Simulation summary

1. BaPd2Ge [R-3m]: MS1 (remark: doubtful: it includes the strain energy of another functional's geometry) E$_f$ -0.70 eV per atom
2. monoclinic NbPtS$_2$Se$_2$ [Pm], free-standing 2D crystal, layer number N = 1: HSEsol calculated VBM–CBM gap 0.00 eV
3. monoclinic thallium selenide (Tl$_2$Se$_3$) [C2/c]: DFT-r2SCAN shortest interatomic contact 2.384 Å
4. Fe3Co4Ni5 [P2/m], Zn substituting for Ni (site 1 of 3), 1 in 10: DFT-PBEsol substitution energy E$_{sub}$ 0.13 eV
5. α-Sb$_2$Te$_3$: M05-2X calculated largest spacing between adjacent energy levels near the Fermi level 2.252 eV, calculated HOMO-LUMO gap 2.252 eV; vs measured: band gap 0.3 eV (300 K)
6. cubic Rb$_3$AsS$_4$ [I-43m]: revTPSS electron effective mass 0.93 m_e
7. orthorhombic Zr$_2$I$_5$Cl [Amm2]: rVV10 incompressibility 15 GPa
8. HfMnIrRh [F-43m]: DFT-HSE06 magnetization M 1.26 μB/atom
9. tin arsenide (SnAs), film, in (100) orientation,, ~8 Å thick, outermost Sn replaced by In: DFT-HSE06 (remark: doubtful) DOS within ~0.2 eV of E$_F$ 0.263 states/eV per atom
10. tetragonal strontium cobalt nickel phosphide (SrCoNiP$_2$) [I-4m2], (100)-oriented surface, d$_{slab}$ = 3.8 Å: DFT-HSE06 (remark: doubtful) calculated VBM–CBM gap 0.56 eV
11. (101)-oriented tetragonal Ta-Rh-Pt compound Ta$_5$RhPt$_4$ surface [P4/mmm], d$_{slab}$ = 11.1 Å: AM05 work function Φ 4.16 eV
12. Ba1 O3 Pt1 [P6_3mc, hexagonal]: DFT-PBEsol (remark: doubtful) electron effective mass 1.32 m_e
13. hexagonal nickel carbide (Ni$_3$C) [P6$_3$22]: GAM (remark: doubtful: it includes the strain energy of another functional's geometry) E$_f$ 0.29 eV per atom; vs measured: Ni3C (R-3c): formation enthalpy 9.2 kcal/mol (298 K)
14. (110)-oriented orthorhombic Hf-Zn-Ga compound Hf$_2$Zn$_2$Ga surface [Cmmm], d$_{slab}$ = 8.0 Å: SCAN+rVV10 work function Φ 3.87 eV
15. TiMnRh2 [P4/mmm], neutral Ti vacancy, 32-atom cell, from the pure elements: DFT-PBEsol energy of formation 3.21 eV
16. rhombohedral LaHCl$_2$ [R3m], free-standing 2D crystal, layer number N = 1: HISS+SOC EA 2.43 eV